a Bi adatom on Ta(110) was studied in r2SCAN+rVV10, where its nearest Ta neighbor distance in the transition-state geometry of the most favorable hop equals 2.85 angstrom, its transition-state height above the clean surface's topmost atom, for the lowest-barrier hop equals 2.34 angstrom, its Bader charge at the saddle point of the lowest-barrier hop equals -0.48 e and its absolute Hirshfeld spin moment of the adatom at the saddle point of the easiest hop equals 0.00 μ_B.